K₅(AsO₄)F₂ (Amm2) by r2SCAN => electron effective mass 0.55 m_e
Na₂Fe(SO₄)F₃ (P2₁/m) by HSE06 => calculated least direct gap 3.88 eV
Ag₂Au₄Ga (Cmmm) by r2SCAN => absorption of a small sphere in water (400 to 700 nm) 23 μm²/μm³, absorption of a small sphere in water (700 to 1350 nm) 2.6 μm²/μm³
β-SbBr₃ by r2SCAN+rVV10 => mean Bader basin volume (Sb) 24.0 Å³, mean Bader basin volume (Br) 36.2 Å³
C₉H₉Cl₂N₃O₃S (P1̄) by r2SCAN+rVV10 => electrons per atom (filled shells, C 2p) 2.7, band centre from the valence band top (filled shells, C 2p) -4.81 eV, electrons per atom (filled shells, H 1s) 0.6, band centre from the valence band top (filled shells, H 1s) -6.37 eV, electrons per atom (filled shells, O 2p) 4.9, band centre from the valence band top (filled shells, O 2p) -2.59 eV
Ba2MgAlTe5 (Cmc21) by r2SCAN+rVV10 => calculated band gap 0.00 eV
Mn₄FeZnN₂ (P6̄m2) by r2SCAN (remark: metallic, and in good metals electrons carry most of the heat) => bulk over shear modulus 1.23, longitudinal sound speed 5.75 km/s, transverse sound speed 3.59 km/s, mean sound speed 3.96 km/s, Debye temperature 524 K, minimum lattice thermal conductivity 1.4 W/(m K)
CsNaC₂ (Pbcm) by r2SCAN => nearest neighbours (C–C) 1.26 Å, nearest neighbours (Na–C) 2.58 Å, nearest neighbours (Cs–C) 3.36 Å
ScRuIrGa (F-43m) by r2SCAN => nearest neighbours (Ru–Ga) 2.69 Å, nearest neighbours (Sc–Ir) 2.69 Å, nearest neighbours (Sc–Ru) 2.69 Å
InAl₂N₃ (Cc) by r2SCAN => formation energy -1.07 eV/atom
K₃Ca₂PaS₆ (C2/m) by r2SCAN+rVV10 => calculated least direct gap with spin-orbit coupling 2.36 eV
La12Ni6Ag (Im-3) by r2SCAN => mean Bader charge (La) 0.86 e, mean Bader charge (Ni) -1.35 e, mean Bader charge (Ag) -1.69 e